Calculated properties

Q: What does r²SCAN+U give for AgCrF₅ (C2/c, monoclinic)?
A: The volume is 13.4 Å³ per atom.

Q: What does r2SCAN meta-GGA give for V₂Co₅Si₃ (I4/m, tetragonal)?
A: The largest atomic moment is 1.24 μB, the magnetisation is 0.74 T, the size of the spin polarisation at Fermi level is 100 % and the lead of parallel spins over the best other order is 70 meV per magnetic atom.

Task: estimate the r²SCAN+rVV10 result for RbK3Br4 (Pm-3m).
Answer: formation energy -1.97 eV per atom

Q: What does r2SCAN meta-GGA give for Al₃CrO₆ (R3, rhombohedral)?
A: The volume is 8.8 Å³ per atom.